First-principles data

According to r2SCAN+rVV10, LaSc4Au5(111) surface (P4/mmm) has a WF of 3.38 eV.
According to r2SCAN+D4, BiSb2Te4(0001) surface (R-3m) has a WF of 4.33 eV.
At the DFT (r2SCAN) level, PrRhAl(100) surface (Pnma) shows a WF of 2.68 eV.
At the DFT (r2SCAN) level, Mg3Au6In(001) surface (P21/m) shows a WF of 4.29 eV.
At the r2SCAN+rVV10 level, Sc5Te4(210) surface (I4/m) shows a WF of 3.21 eV.
At the DFT (r2SCAN) level, Fe3Co(211) surface (P4/mmm) shows a WF of 4.34 eV.
At the DFT (r2SCAN) level, Ca2La3Ge3(11-20) surface (P63/mcm) shows a WF of 2.68 eV.
At the DFT (PBEsol) level, LiMgPdSb(100) surface (F-43m) shows a WF of 3.92 eV.